Simulation summary

amorphous AlF3, reaction AlCl* + 2 F* → Al vacancy + AlF2Cl(g) at a top Al atom (originally bonded to 5 F), 1.39 nm² cell by ωB97M-V//r2SCAN+rVV10 (remark: not checked against measurements; one site of one small amorphous model) -> desorption energy of the etch product 4.11 eV
amorphous HfO$_2$ with 6.7×10¹⁴ F atoms/cm², reaction HfCl4* → Hf vacancy + HfCl4(g) at a top Hf atom (originally bonded to 5 F and 1 O), 1.19 nm² cell by HSE06-D3(BJ)//r2SCAN+rVV10 (remark: not checked against measurements; a state may be metastable; one patch of a glass that a learned potential made; the surface is metastable, as it has a lower form) -> desorption energy of the etch product 4.11 eV
Al$_2$O$_3$(0001) (α phase, bare surface), reaction Al(acnac)3* + 3 H* (on O) → Al vacancy holding 3 H + Al(acnac)3(g) (acnac = 4-iminopent-2-en-2-olate) at a top Al atom (originally bonded to 3 O), 1.37 nm² cell by r2SCAN+rVV10 (remark: not checked against measurements; a state may be metastable; crowded by its periodic images) -> desorption energy of the etch product 4.99 eV
($\bar{1}$11)-oriented β-ZrF$_4$ surface, reaction Zr(CH3)2* + 2 F* → Zr vacancy + ZrF2(CH3)2(g) at a top Zr atom (originally bonded to 6 F), 1.80 nm² cell by RPBE//r2SCAN+rVV10 (remark: not checked against measurements) -> desorption energy of the etch product -0.13 eV